Within DFT-r2SCAN, MnCo3NiAl5 [R3m] is found to have a net spin moment of 0.58 μB per atom.

rhombohedral Sr₄VO₆ [R3̄c] was studied in DFT-r2SCAN, where its net spin moment equals 0.00 μB per atom.

hexagonal K₂CoSi₃O₉ [P6₃/m] was studied in r2SCAN+U, where its net spin moment equals 0.00 μB per atom.

hexagonal BaReO₃ [P6₃/mmc] was studied in DFT-r2SCAN, where its net spin moment equals 0.00 μB per atom.

rhombohedral Tl₅Nb₄Se₈ [R3m] was studied in r2SCAN+rVV10, where its net spin moment equals 0.00 μB per atom.

monoclinic Y₂GaAlO₆ [P2₁/c] was studied in DFT-r2SCAN, where its net spin moment equals 0.00 μB per atom.

Within r2SCAN+rVV10, tetragonal Pb₄CdTe₅ [I4/m] is found to have a net spin moment of 0.00 μB per atom.

Within r2SCAN+rVV10, GeNCl [R3m] is found to have a net spin moment of 0.00 μB per atom.

hexagonal Zr₅TlB₈Bi [P6̄m2] was studied in r2SCAN+rVV10, where its net spin moment equals 0.00 μB per atom.

hexagonal BPH [P6₃mc] was studied in DFT-r2SCAN, where its net spin moment equals 0.00 μB per atom.

trigonal PtCu₈ [P3̄m1] was studied in DFT-r2SCAN, where its net spin moment equals 0.00 μB per atom.

orthorhombic Mg₃V₂O₈ [Cmce] was studied in r2SCAN+U, where its net spin moment equals 0.00 μB per atom.

Within DFT-r2SCAN, Fe2PtSi [F-43m] is found to have a net spin moment of 1.40 μB per atom.

orthorhombic Al₂VO₄ [Imma] was studied in DFT-r2SCAN, where its net spin moment equals 0.43 μB per atom.

trigonal ZnSnP₂ [P3m1] was studied in r2SCAN+rVV10, where its net spin moment equals 0.00 μB per atom.

Within HSE06+D3, W3S14 [P3] is found to have a net spin moment of 0.00 μB per atom.